DFT results

isolated neutral Xe–Ta atom pair, lowest electronic state found, head-on collision, by centre-of-mass energy / scalar-relativistic r2SCAN (remark: not checked against measurements) / r_min at 300 eV 1.011 Å / r_min at 1000 eV 0.751 Å / r_min at 3000 eV 0.553 Å
F-terminated β-Ga2O3(010) (11.6 F/nm²), reaction Ga* + pyridine(g) → Ga(py)* (py = pyridine) at a top Ga atom (originally bonded to 3 F and 2 O), 1.37 nm² cell / rev-vdW-DF2//r2SCAN+rVV10 (remark: not checked against measurements; the surface is metastable, as it has a lower form) / ΔE_rxn for the ligand-uptake step -1.93 eV
acac ligand loss from AlH2(acac)* to give AlH2* and acac* on Al3Sc(111) with Al/Sc termination, acac: acetylacetonate / RPBE//rev-vdW-DF2 (remark: this method puts whole depositions too far uphill) / ΔE_r (each adsorbed species calculated separately) -0.49 eV
AlN (P63mc), wurtzite structure, in biaxial tension in (11-20), equal strains in the plane, free along its normal / RPBE (remark: not checked against measurements) / ideal biaxial strength (first maximum of the true stress) 35.9 GPa / biaxial engineering strain ε_peak corresponding to the peak stress 16 %
HF adsorbed on Si(100)-(2×1), with one F on each dimer atom, coverage 0.85 per nm², intact / r2SCAN+rVV10 / surface deformation energy 0.02 eV / adsorbate distortion energy 0.01 eV / interaction energy between the deformed adsorbate and the deformed surface -0.45 eV / ΔE_c,nl on adsorption (nonlocal dispersion term) -0.10 eV / zero-point vibrational energy difference upon adsorption 0.06 eV / largest harmonic wavenumber of the adsorbed species 3887 cm⁻¹
amorphous InGaZnO4 (cooled at 3 K/ps), O atom (neighbours Zn at 2.10 Å (which has 4 O), In at 2.15 Å (6 O), In at 2.18 Å (6 O), In at 2.32 Å (6 O); 2.55 Å from the defect) at interstitial H (charge -1; as H on metal; nearest metals Zn at 1.8 Å, In at 2.0 Å, Zn at 2.1 Å, Ga at 3.1 Å and Ga at 3.4 Å) / HSE06 ΔSCF on r2SCAN geometries (remark: not checked against measurements; a learned potential made the glass; usually not the lowest form at this charge; includes a lasting rearrangement of the glass; without the cell's charged background, about 0.2 eV higher per unit of positive charge) / O 1s BE shift vs. mean O BE of the defect-free film -0.80 eV
In⁻ + O channel of DEA to gaseous InO / B2GP-PLYP-D3(BJ)//ωB97X-D3(BJ) (remark: not checked against measurements; an atom's spin-orbit lowering may be too small) / E_th (thermochemical, 0 K) 3.06 eV
Mo–ligand bond scission in Mo(CH3C(O)CHC(CH2)O)(acac)* yielding Mo(acac)* + CH3C(O)CHC(CH2)O* on Mo(321), acac: acetylacetonate / rev-vdW-DF2 (remark: this method puts whole depositions too far uphill) / ΔE_r (each adsorbed species calculated separately) -0.58 eV
V3GeN (Cmcm), r2SCAN structure, axes a < c < b / DFT-PBEsol (remark: a lower, magnetic state may exist) / resistivity–mean free path product for transport along a, constant-λ approximation 11.3 ×10⁻¹⁶ Ω m² / resistivity–mean free path product for transport along b, constant-λ approximation 13.9 ×10⁻¹⁶ Ω m² / c-axis ρ₀λ figure of merit in the constant-mean-free-path approximation 10.0 ×10⁻¹⁶ Ω m² / ρλ product (constant mean free path, from the direction-averaged conductivity) 11.5 ×10⁻¹⁶ Ω m²
homogeneous gas-phase protolytic reaction between Zn(C2H5)2 and N2H4 producing Zn(NH2NH)(C2H5) and C2H6 / PBE0-D3(BJ)//ωB97X-D3(BJ) / reaction enthalpy ΔH_r (298 K) -42.8 kJ/mol
an isolated pair of neutral Li and Sr atoms, lowest electronic state found, relative to the separate atoms / scalar-relativistic Hartree-Fock (remark: not checked against measurements) / interaction potential at an internuclear distance of 1.4 Å 10.40 eV / interaction potential at an internuclear distance of 1.5 Å 7.895 eV / interaction potential at an internuclear distance of 1.6 Å 6.149 eV / interaction potential at an internuclear distance of 1.8 Å 3.982 eV / interaction potential at an internuclear distance of 2 Å 2.725 eV / interaction potential at an internuclear distance of 2.2 Å 1.884 eV
gaseous Ni(N2)⁻, doublet, in loosely held pieces, anion of: (dinitrogen)nickel / ωB97X-D3(BJ) / vibrational zero-point energy 0.160 eV